Computed values

N replacing O near the interface of an amorphous Al2O3 layer on amorphous InGa3Zn2O8, a-InGa3Zn2O8 side, 1.1 Å from interface 1, local coordination 2 Ga + 1 In by HISS (remark: one site in one model; a metastable level in HSE06; the same calculation in HSE06 missed its lab check) => (0/-1) charge transition level above the a-InGa3Zn2O8 VBM 2.34 eV